Simulation summary

The reaction Nb-O + H2 → Nb-H + H-O of one molecule with one Nb-O bond in amorphous Nb2O5 (at one 2 Å bond picked as typical, with the attacked Nb bonded to 6 O, and the leaving O to 2 Nb at an angle of 163° to the bond) was studied in PBE0-D3(BJ) on r2SCAN+rVV10 geometries (remark: not checked against measurements; a learned potential made the glass; the search is unsure in glasses with a metal), where its energy of the molecule beside the bond before it reacts (relative to the free gas and the empty glass) equals 0.41 eV.
bulk InSb (F-43m) in which 6.25% of the antimony sites are occupied by selenium (impurity density 9.0×10²⁰ cm⁻³) (ordered neutral dopants, r2SCAN+rVV10 lattice parameters of the pristine host, spin-orbit coupling neglected) was studied in r2SCAN meta-GGA (remark: not checked against measurements; the doped cell's gap is inverted), where its dopant scattering potential for electrons (rms matrix element times cell volume, between states 0.96 Å⁻¹ apart and 0.72 eV from the band edge) equals 95 eV Å³.
Within r2SCAN+rVV10, polar orthorhombic ZrO2 (space group 29) with cation-site Gd at 12.5% and compensating O vacancies on 3.12% of the O sublattice (film constrained in plane to the (001) net of the polar phase, biaxially strained by +2%, own lowest-energy orientation, alloy modeled by one Zr28Gd4O62 SQS) is found to have an effective coordination number of Gd of 6.9, a mean bond length of Gd of 2.345 Å, an effective coordination number of Zr of 6.4, a mean bond length of Zr of 2.143 Å, an effective coordination number of O of 3.3 and a mean bond length of O of 2.157 Å.
the aqueous cleavage of the Ta-O bond of TaO(OH)2-OTaO(OH)2 (a cluster model of Ta2O5) by H3PO4 (4 further explicit waters, etchant at 1 mol/L, an alternative to the lowest path found, a path on which the metal first binds the new group) was studied in ωB97M-V/C-PCM//B3LYP-D4 (remark: this method missed its lab check; the vibrations don't confirm a saddle; the metal has fewer neighbors than in many solids, so may react far more easily than its film; the metal may hold too few waters; ωB97M-V's barriers on metals are below measured ones; forms with a further bridge, which can be much lower, were left out), where its Gibbs energy barrier at 25 °C (largest rise from the reactants or any minimum reached first) equals 74.0 kJ/mol.
Within optB88-vdW//rev-vdW-DF2, Si3H8 adsorbed on Co/Si-terminated CoSi(100) precovered with 3.4 CO per nm² (1.17 nm² cell) (remark: the same calculation in rev-vdW-DF2 missed its lab check on clean surfaces; it may split as it lands; an adsorbate has partly split; an adsorbed state may be short-lived) is found to have a change in adsorption energy from the clean surface (positive if weaker) of 0.90 eV.
Within HSE06 (relaxed in HSE06), V_O in amorphous In-Hf-Zn-O (In:Hf:Zn = 3:1:2 at. ratio) (mean value over the sites) (remark: a learned potential made the glass; not checked against measurements) is found to have a lowest single-hop barrier (charge +2, the vacancy moves) of 0.54 eV.
Within HSE06-D3(BJ)//r2SCAN+rVV10, the reaction Sn-O-H* + SiMe3(NMe2) → Sn-O-SiMe3* + HNMe2 (next cycle's ligand exchange; following O-H* + SnCl4 → O-SnCl3* + HCl and then O-SnCl3* + H2O → O-SnCl2(OH)* + HCl and then O-SnCl2(OH)* + H2O → O-SnCl(OH)2* + HCl and then O-SnCl(OH)2* + H2O → O-Sn(OH)3* + HCl; the grafted Sn is bonded to one O and one OH of the surface) on α-cristobalite SiO2(101) with a single-silanol density of 4.9 nm⁻² (periodic cell with a 1.63 nm² cross section) (remark: not checked against measurements; includes a rearrangement of the surface; other bonds change too; the reference surface relaxed to a lower form; the starting fragment isn't quite the equation's) is found to have an adsorption energy before reaction (negative if bound) of -0.48 eV.
Within HSE06 hybrid DFT, Nb_Ga in wurtzite gallium(III) nitride (charge +1, spin 1/2, about C1 symmetry, nucleus: Ga with 4 N at 1.93 to 1.96 Å, 3.28 Å from the atom with the most spin, the lower in isotropic coupling's size of 2 such) is found to have a quadrupole coupling eQVzz/h of ⁶⁹Ga of 10.4 MHz, a field-gradient asymmetry η of 0.61, a net spin on the atom (in its Voronoi cell) of 0.009 electrons, a net s spin on the atom (in its PAW sphere) of 0.004 electrons, a net p spin on the atom (in its PAW sphere) of 0.005 electrons and a net d spin on the atom (in its PAW sphere) of 0.001 electrons.
An O vacancy (charge +2; 1.0 Å into the amorphous Al2O3 from the interface; nearest its centre are O at 2.1 Å, Al at 2.2 Å and Al at 2.2 Å) in a stack of amorphous Al2O3 film on a β-Ga2O3(-201) substrate was studied in PBEsol on HSE06 geometries (remark: atoms' shifts narrowly missed their lab check; one small model of the interface; the glass has partly ordered), where its initial-state Al 2p binding-energy shift caused by the defect (one atom 2.8 Å from the defect's centre, the lower in value of 2 sorts there) equals 0.66 eV, its initial-state Al 2p binding-energy shift caused by the defect (one atom 2.8 Å from the defect's centre, the higher in value of 2 sorts there) equals 0.76 eV, its initial-state O 1s binding-energy shift caused by the defect (one atom 2.8 Å from the defect's centre, the lower in value of 2 sorts there) equals 0.43 eV, its initial-state O 1s binding-energy shift caused by the defect (one atom 2.8 Å from the defect's centre, the higher in value of 2 sorts there) equals 1.12 eV, its initial-state O 1s binding-energy shift caused by the defect (one atom 2.9 Å from the defect's centre) equals 0.82 eV and its initial-state O 1s binding-energy shift caused by the defect (one atom 3.1 Å from the defect's centre) equals -0.03 eV.
Mg diffusing by the vacancy mechanism in cubic ZrC (zirconium monocarbide) in Fm-3m (Zr-site substitutional–vacancy pair, vacancy also on the Zr site) was studied in optB86b-vdW on r2SCAN geometries (remark: not checked against measurements), where its solute-vacancy binding energy (positive if they attract) equals 2.08 eV.
I trapped at a vacancy of Al in IrAl in Pm-3m (I next to 8 Ir and 6 Al, including the vacancy's formation, I taken from HI with release of H2, removed Al referred to the pure element) was studied in r2SCAN meta-GGA (remark: not checked against measurements; the real crystal is probably full of vacancies, unlike this ideal one), where its solution energy (without zero-point energy) equals 8.79 eV and its solution energy (with zero-point energy) equals 8.81 eV.
Within r2SCAN meta-GGA, a V_O-Ca_Ga pair in monoclinic gallia (4 O around the Ga site (mean 1.84 Å) and 3 Ga around the O site (mean 1.91 Å), M = 2 μ_B for charge +3, 1 μ_B for charge +2) (remark: one charge would lose its carrier to a band; such values missed their lab check) is found to have an effective phonon energy (charge +3, along the +3/+2 configuration coordinate) of 29 meV, a relaxation energy (charge +2, from the geometry of charge +3) of 0.81 eV, a Huang Rhys factor (charge +2, from the geometry of charge +3) of 18, an effective phonon energy (charge +2, along the +3/+2 configuration coordinate) of 36 meV and an emission width at 0 K (electron capture at charge +3) of 0.43 eV.
The reaction O-Zr(C5H5)(NMe2)2* + H2O → O-Zr(C5H5)(NMe2)(OH)* + HNMe2 (co-reactant's ligand exchange; following O-H* + ZrCp(NMe2)3 → O-Zr(C5H5)(NMe2)2* + HNMe2; the grafted Zr is bonded to one O of the surface; one surface proton has also moved) on amorphous Ta2O5 with 4.7 OH per nm² (1.27 nm² cell) was studied in r2SCAN+rVV10 (remark: this method missed its lab check on barriers; a barrierless path may exist; a lower path may exist; one patch of a glass that a learned potential made; other bonds change too; the starting surface has a lower form), where its reverse barrier (from the adsorbed products) equals 1.71 eV and its overall barrier (largest rise from any state to a later one, desorption included) equals 0.70 eV.
Within r2SCAN meta-GGA, 3C-SiC (F-43m) with In on 0.926% of the Si sites (4.5×10²⁰ cm⁻³) (periodic array of neutral dopants, at the undoped r2SCAN lattice, no spin-orbit coupling) (remark: not checked against measurements; its carriers are neither clearly free nor bound) is found to have a magnetic moment per dopant of 0.36 μB and a magnetic moment on In's neighbors of 0.08 μB.
A Si atom (bonded to 3 O at 1.63 to 1.65 Å and 1 N at 1.69 Å; bonded to the added N; 2.9 Å into the amorphous SiO2 from the electrode's outer plane) at interstitial N (2.0 Å into the amorphous SiO2 from the electrode's outer plane) in a stack of amorphous SiO2 capacitor with TaN(001) electrodes and 4.0 excess O atoms per nm² was studied in r2SCAN ΔSCF (remark: atoms' shifts narrowly missed their lab check; one small model of the interface; atoms move off their sites; the frozen core made Si's shifts 12% too large in test molecules), where its core-level Si 2p binding-energy shift (relative to the same atom without the defect) equals -0.96 eV.
a dangling bond on an N atom bonded to two Si and one Ga, near Si3N4/polar-Al0.25Ga0.75N interfaces (1.4 Å into the amorphous Si3N4 from interface 1, the metal face, (0001), of Al0.25Ga0.75N against Si3N4, total charge 0, reaction: N-H + H′2 → N-H′ + HH′) was studied in r2SCAN+rVV10 (remark: one path at one site in one model; not checked against measurements), where its energy of the initial state relative to the neutral passivated site alone and H2 in the gas equals 0.34 eV and its energy of the final state relative to the neutral passivated site alone and H2 in the gas equals 0.34 eV.
In/Ta(100) (single adatom) was studied in DFT (PBEsol) (remark: the same calculation in r2SCAN+rVV10 missed its lab check on barriers), where its hopping diffusion barrier in the easiest direction equals 0.895 eV.
Ir(hfac)(CO)2 adsorbed on Ir(111) precovered with 11.2 Al per nm² (1.61 nm² cell, hfac: hexafluoroacetylacetonate) was studied in rev-vdW-DF2 (remark: the surface itself rearranges; it may split as it lands; the search may have missed a lower arrangement of the layer), where its shortest bond from adsorbate Ir to surface Al equals 2.61 Å, its shortest bond from adsorbate O to surface Al equals 1.84 Å, its longest Ir-C bond length within the adsorbate equals 2.32 Å, its longest C-O bond length within the adsorbate equals 1.47 Å, its longest C-C bond length within the adsorbate equals 1.53 Å and its longest C-F bond length within the adsorbate equals 1.38 Å.
Within DFT (PBEsol), a cluster of 4 Sn atoms on the 2×1-reconstructed Si(100) surface with one H adsorbed on each dimer atom (putative global minimum, unreacted with the surface) (remark: the same calculation in r2SCAN+rVV10 missed its lab check; rests on an intact structure that is metastable against reacting with the surface; the program warned about an electronic state) is found to have a binding energy per atom against free atoms (positive if bound) of 2.65 eV.
Within r2SCAN meta-GGA, an extra Rh atom in amorphous GeSe (mean over cells' lowest sites) (remark: not checked against measurements; a learned potential made the glass) is found to have a transition level above valence band (+3/+1) of 0.11 eV and a transition level above valence band (+1/0) of 0.49 eV.
A V_O-Ta_Hf pair in ordered Hf0.5Zr0.5O2 in Pc (polar orthorhombic phase, Hf and Zr in alternate (001) planes, charge 0, spin 1/2, on the O site with 2 Hf and 2 Zr at a mean 2.19 Å, about C1 symmetry, nucleus: O with 1 Hf at 2.14 Å, 2 Zr at 2.15 to 2.21 Å and 1 Ta at 2.18 Å, 2.18 Å from the atom with the most spin) was studied in r2SCAN on HSE06 geometries, where its quadrupole coupling eQVzz/h of ¹⁷O equals -2.25 MHz and its net spin on the atom (in its Voronoi cell) equals 0.039 electrons.
MeOH adsorbed on AlN(10-10), with one OH on each top Al and one H on each top N (coverage 1.08 per nm², intact) was studied in HSE06-D3//r2SCAN+rVV10 (remark: not checked against measurements; the surface is metastable, as it has a lower form), where its adsorption energy (negative if bound) equals -0.67 eV.
Within r2SCAN on HSE06 geometries, Nb on Zr's site next to Sr on Zr's site in monoclinic ZrO2 in P21/c (charge 0, spin 1/2, about C1 symmetry, nucleus: Zr with 7 O at 2.03 to 2.48 Å, 2.04 Å from the atom with the most spin) (remark: this charge is never the stable one) is found to have a quadrupole coupling eQVzz/h of ⁹¹Zr of 30.5 MHz and a net spin on the atom (in its Voronoi cell) of -0.016 electrons.
Within G0W0@ωB97X-D3(BJ)//ωB97X-D3(BJ), gaseous CCl2I2 (name: dichlorodiiodomethane) is found to have a binding energy of occupied level 1 (counted from the highest, with levels of like energy grouped) of 9.6 eV, a binding energy of occupied level 2 (counted from the highest, with levels of like energy grouped) of 10.0 eV, a binding energy of occupied level 3 (counted from the highest, with levels of like energy grouped) of 10.3 eV, a binding energy of occupied level 4 (counted from the highest, with levels of like energy grouped) of 10.7 eV, a binding energy of occupied level 5 (counted from the highest, with levels of like energy grouped) of 11.1 eV and a binding energy of occupied level 6 (counted from the highest, with levels of like energy grouped) of 11.9 eV.
Within r2SCAN+rVV10, a single zinc adatom at a close-packed step of Mo(110) (remark: the slab's magnetism may be an artefact) is found to have a distance to the nearest Mo atom (at the step's foot) of 2.57 Å, a Bader charge (at the step's foot) of -0.16 e and a magnitude of its Hirshfeld spin moment (at the step's foot) of 0.00 μB.
Within r2SCAN+rVV10, Al2O3 (amorphous, initially bare) after O → S substitution at 9.9 nm⁻² (lateral cell area of 1.11 nm²) (remark: a rebuilt layer, which a real surface needn't reach; one patch of a glass that a learned potential made; the slab may be too thin) is found to have a number of broken back bonds in the cell of 7.
the reaction Al(CH3)I* → AlI* + CH3* on Al-terminated D023-ZrAl3(110) was studied in harmonic transition-state theory on rev-vdW-DF2 (remark: this method missed its lab check on barriers), where its log10 of the forward rate constant in s⁻¹ (200 °C) equals 8.0, its log10 of the forward rate constant in s⁻¹ (300 °C) equals 8.7, its log10 of the forward rate constant in s⁻¹ (400 °C) equals 9.3 and its log10 of the backward rate constant in s⁻¹ (300 °C, per site at unit coverages) equals 11.8.
Within r2SCAN with half a core hole, an O atom (neighbours Ga at 1.85 Å (which has 4 O), Zn at 1.90 Å (4 O), In at 2.17 Å (6 O)) in a-In–Ga–Zn–O with cation ratio In:Ga:Zn = 3:2:1 (quenched, defect-free, sample ID 4, 1 eV broadening applied, energy calibrant: measured ZnO peak) (remark: such values missed their lab check; a learned potential made the glass) is found to have an onset of the O K-edge absorption (where the cross-section reaches 0.25 Mb) of 531.82 eV, a centroid of the O K-edge absorption (over 528 to 548 eV) of 538.92 eV, a peak energy of the O K-edge absorption (1st of 3 peaks) of 533.5 eV, a peak energy of the O K-edge absorption (2nd of 3 peaks) of 539.0 eV and a peak energy of the O K-edge absorption (3rd of 3 peaks) of 543.8 eV.
Within HSE06 hybrid DFT, N_O in polar orthorhombic hafnium dioxide in Pca21 (on O bonded to 4 Hf at 2.18 Å on average, magnetization 1 μB per cell at charge 0 and 0 μB per cell at charge -1, not the lowest-energy form at charge 0) is found to have a transition level above valence band (0/-1) of 1.59 eV and a transition level below conduction band (0/-1) of 4.49 eV.
gaseous Ge(OMe)4 (name: tetramethoxygermane) was studied in G0W0@ωB97X-D3(BJ)//ωB97X-D3(BJ) (remark: not checked against measurements), where its binding energy of occupied level 10 (counted from the highest, with levels of like energy grouped) equals 22.3 eV, its binding energy of occupied level 11 (counted from the highest, with levels of like energy grouped) equals 22.8 eV, its binding energy of occupied level 12 (counted from the highest, with levels of like energy grouped) equals 30.7 eV and its binding energy of occupied level 13 (counted from the highest, with levels of like energy grouped) equals 31.6 eV.
Within r2SCAN+rVV10, polar orthorhombic (Pca21) Hf0.25Zr0.75O2 with Mg on 6.25% of the cation sites and compensating vacancies on 3.12% of the O sites (stress-free, one quasi-random Zr23Hf7Mg2O62 cell, single domain, axis 1 the long one and 3 along the polarization as counted from fluorite) (remark: not checked against measurements) is found to have an elastic constant C44 of 73 GPa, an elastic constant C55 of 75 GPa and an elastic constant C66 of 101 GPa.
The etch step (*Ge)SiI3 + I(g) → *Ge• + SiI4(g) (I• breaking the last Si-Ge back bond, from the Si side) on Ge(111):H with one H per top Ge (lateral cell area of 1.25 nm²) was studied in r2SCAN+rVV10 (remark: not checked against measurements; its electronic state is in doubt; without the halogen atom's spin-orbit coupling), where its reaction energy (from the separated reactants to the separated products) equals -0.30 eV and its reaction energy (from the separated reactants to the adsorbed products, before desorption) equals -0.71 eV.